Within r2SCAN + T-matrix and Boltzmann transport, interstitial N in diamond cubic Si (space group Fd-3m) (neutral, 1 unpaired electron, 1e20 defects/cm³) (remark: this method missed its lab check; leaves out scattering by the defect's spin or reorientation) is found to have a lattice thermal conductivity κL at 200 K of 160 W/(m K), a lattice thermal conductivity κL at 400 K of 75.3 W/(m K) and a lattice thermal conductivity κL at 600 K of 50.8 W/(m K).
Within PBEsol (partly with r2SCAN force constants) + T-matrix and Boltzmann transport, titanium replacing indium in ZB InAs (defects of charge +1 at 1 × 10²⁰ cm⁻³, no scattering by free electrons or holes) (remark: the same calculation in r2SCAN missed its lab check on dopants that give free carriers; the defect's scattering is probably a little low; the host's gap nearly or wholly closes in this functional) is found to have a lattice thermal conductivity κL at 200 K of 17.7 W/(m K), a lattice thermal conductivity κL at 400 K of 9.65 W/(m K) and a lattice thermal conductivity κL at 600 K of 6.46 W/(m K).
Carbon replacing magnesium in B1 MgO (defect charge +2, C in a relaxed off-site position, scattering by free carriers excluded, 1e20 defects per cm³) was studied in PBEsol (partly with r2SCAN force constants) + T-matrix and Boltzmann transport (remark: the same calculation in r2SCAN missed its lab check on dopants that give free carriers; the defect's scattering is probably a little low), where its lattice thermal conductivity κL at 200 K equals 50.1 W/(m K), its lattice thermal conductivity κL at 400 K equals 27.8 W/(m K) and its lattice thermal conductivity κL at 600 K equals 19.2 W/(m K).
Within r2SCAN + T-matrix and Boltzmann transport, lithium in an interstitial position in diamond-cubic Ge (defects of charge +1 at 1 × 10²⁰ cm⁻³, no scattering by free electrons or holes) (remark: this method missed its lab check on dopants that give free carriers) is found to have a lattice thermal conductivity κL at 200 K of 83.1 W/(m K), a lattice thermal conductivity κL at 400 K of 40.4 W/(m K) and a lattice thermal conductivity κL at 600 K of 26.4 W/(m K).
Calcium replacing aluminum in alpha-Al2O3 (space group R-3c) (charge state -1, free-carrier scattering neglected, defect concentration 1 × 10²⁰ cm⁻³, directionally averaged) was studied in r2SCAN + T-matrix and Boltzmann transport (remark: this method missed its lab check on dopants that give free carriers; the defect's scattering is probably a little low), where its lattice thermal conductivity κL at 200 K equals 54.2 W/(m K), its lattice thermal conductivity κL at 400 K equals 23.0 W/(m K) and its lattice thermal conductivity κL at 600 K equals 15.4 W/(m K).
Within r2SCAN + T-matrix and Boltzmann transport, Cr on Ga's site in β-Ga2O3 (space group C2/m) (octahedral Ga site, neutral, 3 unpaired electrons, 1e20 defects/cm³, averaged over directions) (remark: this method missed its lab check; leaves out scattering by the defect's spin or reorientation) is found to have a lattice thermal conductivity κL at 200 K of 30.6 W/(m K), a lattice thermal conductivity κL at 400 K of 13.1 W/(m K) and a lattice thermal conductivity κL at 600 K of 8.48 W/(m K).
Within PBEsol (partly with r2SCAN force constants) + T-matrix and Boltzmann transport, Be on Ga's site in wurtzite GaN (space group P63mc) (charge -1, no free-carrier scattering, 1e20 defects/cm³, averaged over directions) (remark: the same calculation in r2SCAN missed its lab check on dopants that give free carriers; the defect's scattering is probably a little low) is found to have a lattice thermal conductivity κL at 200 K of 240 W/(m K), a lattice thermal conductivity κL at 400 K of 112 W/(m K) and a lattice thermal conductivity κL at 600 K of 74.7 W/(m K).
Within PBEsol (partly with r2SCAN force constants) + T-matrix and Boltzmann transport, indium replacing germanium in tetragonal GeO2 (charge state -1, free-carrier scattering neglected, defect concentration 1 × 10²⁰ cm⁻³, directionally averaged) (remark: the same calculation in r2SCAN missed its lab check on dopants that give free carriers; the defect's scattering is probably a little low) is found to have a lattice thermal conductivity κL at 200 K of 55.0 W/(m K), a lattice thermal conductivity κL at 400 K of 26.2 W/(m K) and a lattice thermal conductivity κL at 600 K of 17.4 W/(m K).
Tungsten replacing indium in c-In2O3 (In(C2) site, q = +3, without phonon-carrier scattering, n_def = 1e20 cm⁻³) was studied in HSE06 (partly with r2SCAN force constants) + T-matrix and Boltzmann transport (remark: the same calculation in r2SCAN missed its lab check on dopants that give free carriers; the defect's scattering is probably a little low), where its lattice thermal conductivity κL at 200 K equals 15.3 W/(m K), its lattice thermal conductivity κL at 400 K equals 7.72 W/(m K) and its lattice thermal conductivity κL at 600 K equals 5.48 W/(m K).
Ca on Sn's site in rutile SnO2 (space group P42/mnm) (charge -2, no free-carrier scattering, 1e20 defects/cm³, averaged over directions) was studied in PBEsol (partly with r2SCAN force constants) + T-matrix and Boltzmann transport (remark: the same calculation in r2SCAN missed its lab check on dopants that give free carriers; the defect's scattering is probably a little low), where its lattice thermal conductivity κL at 200 K equals 46.8 W/(m K), its lattice thermal conductivity κL at 400 K equals 23.0 W/(m K) and its lattice thermal conductivity κL at 600 K equals 15.2 W/(m K).
Within PBEsol (partly with r2SCAN force constants) + T-matrix and Boltzmann transport, hydrogen replacing antimony in GaSb-I (q = -2, H relaxed off-site to a vacancy–interstitial-like geometry, no electron–phonon scattering, defect density 1e20 cm⁻³) (remark: the same calculation in r2SCAN missed its lab check on dopants that give free carriers; the defect's scattering is probably a little low; from a small supercell, whose images affect the defect strongly; the host's gap nearly or wholly closes in this functional; rough, as an atom is too loosely held to be harmonic) is found to have a lattice thermal conductivity κL at 200 K of 7.56 W/(m K), a lattice thermal conductivity κL at 400 K of 5.32 W/(m K) and a lattice thermal conductivity κL at 600 K of 4.18 W/(m K).
Within HSE06 (partly with r2SCAN force constants) + T-matrix and Boltzmann transport, beryllium replacing gallium in rhombohedral ZnInGaO4 (space group R3m) (orientationally averaged, ordered configuration, 1×10²⁰ cm⁻³ defects in the -1 charge state, without scattering by free carriers) (remark: the same calculation in r2SCAN missed its lab check on dopants that give free carriers; the defect's scattering is probably a little low; the real, disordered material conducts heat much less well) is found to have a lattice thermal conductivity κL at 200 K of 35.4 W/(m K), a lattice thermal conductivity κL at 400 K of 15.8 W/(m K) and a lattice thermal conductivity κL at 600 K of 10.2 W/(m K).
Tin replacing silicon in zinc-blende GeSi (space group F-43m) (ordered structure, neutral charge state, defect concentration 1×10²⁰ cm⁻³) was studied in HSE06 (partly with r2SCAN force constants) + T-matrix and Boltzmann transport (remark: the same calculation in r2SCAN missed its lab check; the real, disordered material conducts heat much less well), where its lattice thermal conductivity κL at 200 K equals 76.7 W/(m K), its lattice thermal conductivity κL at 400 K equals 44.6 W/(m K) and its lattice thermal conductivity κL at 600 K equals 33.2 W/(m K).
Within PBEsol (partly with r2SCAN force constants) + T-matrix and Boltzmann transport, Se on P's site in zinc-blende InP (space group F-43m) (charge +1, no free-carrier scattering, 1e20 defects/cm³) (remark: the same calculation in r2SCAN missed its lab check on dopants that give free carriers; the defect's scattering is probably a little low) is found to have a lattice thermal conductivity κL at 200 K of 42.7 W/(m K), a lattice thermal conductivity κL at 400 K of 21.8 W/(m K) and a lattice thermal conductivity κL at 600 K of 13.9 W/(m K).
Within PBEsol (partly with r2SCAN force constants) + T-matrix and Boltzmann transport, As on Sb's site in AlSb (space group F-43m) (neutral, 1e20 defects/cm³) (remark: the same calculation in r2SCAN missed its lab check) is found to have a lattice thermal conductivity κL at 200 K of 47.0 W/(m K), a lattice thermal conductivity κL at 400 K of 22.8 W/(m K) and a lattice thermal conductivity κL at 600 K of 14.5 W/(m K).
Within r2SCAN + T-matrix and Boltzmann transport, nitrogen in an interstitial position in zinc-blende GaAs (space group F-43m) (defects of charge -1 at 1 × 10²⁰ cm⁻³, no scattering by free electrons or holes) (remark: this method missed its lab check on dopants that give free carriers; the defect's scattering is probably a little low; rough, as an atom is too loosely held to be harmonic) is found to have a lattice thermal conductivity κL at 200 K of 23.6 W/(m K), a lattice thermal conductivity κL at 400 K of 14.7 W/(m K) and a lattice thermal conductivity κL at 600 K of 10.8 W/(m K).
Within HSE06 (partly with r2SCAN force constants) + T-matrix and Boltzmann transport, Co on C's site in 3C-SiC (space group F-43m) (charge +1, Co relaxed off the site, like an interstitial beside a vacancy, no free-carrier scattering, 1e20 defects/cm³) (remark: the same calculation in r2SCAN missed its lab check on dopants that give free carriers; the defect's scattering is probably a little low; may not be converged in the phonon mesh; from a small supercell, whose images affect the defect strongly; rough, as a distortion around the defect is nearly unstable) is found to have a lattice thermal conductivity κL at 200 K of 194 W/(m K), a lattice thermal conductivity κL at 400 K of 135 W/(m K) and a lattice thermal conductivity κL at 600 K of 106 W/(m K).
Titanium replacing gallium in cubic GaP (defects of charge +1 at 1 × 10²⁰ cm⁻³, no scattering by free electrons or holes) was studied in PBEsol (partly with r2SCAN force constants) + T-matrix and Boltzmann transport (remark: the same calculation in r2SCAN missed its lab check on dopants that give free carriers; the defect's scattering is probably a little low; from a small supercell, whose images affect the defect strongly), where its lattice thermal conductivity κL at 200 K equals 58.1 W/(m K), its lattice thermal conductivity κL at 400 K equals 32.5 W/(m K) and its lattice thermal conductivity κL at 600 K equals 23.0 W/(m K).
Oxygen on a lattice site in cubic C (space group Fd-3m) (defects of charge +2 at 1 × 10²⁰ cm⁻³, no scattering by free electrons or holes) was studied in HSE06 (partly with r2SCAN force constants) + T-matrix and Boltzmann transport (remark: the same calculation in r2SCAN missed its lab check on dopants that give free carriers; from a small supercell, whose images affect the defect strongly), where its lattice thermal conductivity κL at 200 K equals 1690 W/(m K), its lattice thermal conductivity κL at 400 K equals 731 W/(m K) and its lattice thermal conductivity κL at 600 K equals 593 W/(m K).
Within r2SCAN + T-matrix and Boltzmann transport, Mn on Si's site in beta-Si3N4 (space group P63/m) (charge -2, 5 unpaired electrons, no free-carrier scattering, 1e20 defects/cm³, averaged over directions) (remark: this method missed its lab check on dopants that give free carriers; the defect's scattering is probably a little low; leaves out scattering by the defect's spin or reorientation; may not be converged in the phonon mesh; this method makes the pure crystal's conductivity far too high) is found to have a lattice thermal conductivity κL at 200 K of 105 W/(m K), a lattice thermal conductivity κL at 400 K of 58.6 W/(m K) and a lattice thermal conductivity κL at 600 K of 43.0 W/(m K).
Within HSE06 (partly with r2SCAN force constants) + T-matrix and Boltzmann transport, cerium replacing aluminum in wurtzite AlN (charge state +1, free-carrier scattering neglected, defect concentration 1 × 10²⁰ cm⁻³, directionally averaged) (remark: the same calculation in r2SCAN missed its lab check on dopants that give free carriers; the defect's scattering is probably a little low) is found to have a lattice thermal conductivity κL at 200 K of 138 W/(m K), a lattice thermal conductivity κL at 400 K of 91.7 W/(m K) and a lattice thermal conductivity κL at 600 K of 68.7 W/(m K).
Within HSE06 (partly with r2SCAN force constants) + T-matrix and Boltzmann transport, interstitial O in zinc-blende AlP (space group F-43m) (charge -2, no free-carrier scattering, 1e20 defects/cm³) (remark: the same calculation in r2SCAN missed its lab check on dopants that give free carriers; the defect's scattering is probably a little low) is found to have a lattice thermal conductivity κL at 200 K of 70.8 W/(m K), a lattice thermal conductivity κL at 400 K of 39.2 W/(m K) and a lattice thermal conductivity κL at 600 K of 28.2 W/(m K).
Within r2SCAN + T-matrix and Boltzmann transport, aluminum replacing boron in cubic BAs (space group F-43m) (charge state 0, 1×10²⁰ defects per cm³) (remark: this method missed its lab check) is found to have a lattice thermal conductivity κL at 200 K of 262 W/(m K), a lattice thermal conductivity κL at 400 K of 160 W/(m K) and a lattice thermal conductivity κL at 600 K of 123 W/(m K).
Phosphorus replacing oxygen in wurtzite ZnO (space group P6_3mc) (charge q = 0, spin moment 1 μB, n_def = 1×10²⁰ cm⁻³, orientationally averaged) was studied in PBEsol (partly with r2SCAN force constants) + T-matrix and Boltzmann transport (remark: the same calculation in r2SCAN missed its lab check; leaves out scattering by the defect's spin or reorientation; the change in the bonds probably reaches beyond the atoms calculated; sensitive to a small gap between the defect's levels), where its lattice thermal conductivity κL at 200 K equals 39.8 W/(m K), its lattice thermal conductivity κL at 400 K equals 21.5 W/(m K) and its lattice thermal conductivity κL at 600 K equals 14.4 W/(m K).